trigonal ZrTiSnS6 [P3m1]
functional: LDA
remark: doubtful: the gap is so narrow that the bands may be crossed or inverted
computed bandgap: 0.10 eV

cubic AgCu4Sn [F-43m]
functional: GGA-PBEsol
average volume per atom: 13.9 Å³/atom

tetragonal RuSe2 [P42/mnm]
functional: r²SCAN
frequency of the lowest Γ-point optical mode (negative values denote imaginary frequencies): -46.75 cm⁻¹

tetragonal CaCuCN [P4/nmm]
functional: SCAN
average volume per atom: 11.5 Å³/atom